O-precovered Ru(0001) (0.25 ML, hcp sites, 2×2), C atom (bonded to 3 H and N; one of 10 alike) of intact adsorbed Ta(NMe2)5, at a coverage of 0.99/nm² by r²SCAN ΔSCF on r²SCAN+rVV10 geometries (remark: not checked against measurements) → initial-state part of the C 1s shift (relative to C bonded to 3 H and N in gaseous Ta(NMe2)5, after adding the adsorbate-free surface's work function) 1.50 eV
the reaction CH3C(CH)NCHCHNC(CH)CH3* → CH3C(CH)NCHCHN* + CH3CCH* on Al/Ni-terminated NiAl(110) by r²SCAN+rVV10//rev-vdW-DF2 (remark: the same calculation in rev-vdW-DF2 missed its lab check) → activation barrier from the adsorbed reactant 1.22 eV